Calculated properties

[HSE06] monoclinic HfO2 in P21/c, Mg on Hf's site next to Nb on Hf's site, charge -2, spin 1/2, about C1 symmetry, nucleus: O with 3 Hf at 2.15 to 2.25 Å and 1 Nb at 2.18 Å, 2.18 Å from the atom with the most spin: principal component of A(¹⁷O) with the smallest absolute value = 5.14 MHz, ¹⁷O A-tensor eigenvalue of intermediate magnitude = -5.92 MHz, ¹⁷O HFC principal value Aii (greatest in magnitude) = 6.12 MHz, core-polarization contribution to the ¹⁷O isotropic hyperfine coupling constant = 1.65 MHz